DFT results

Task: estimate the r2SCAN result for chalcopyrite GaCuS2 (I-42d, #122).
Answer: E_f -0.71 eV atom⁻¹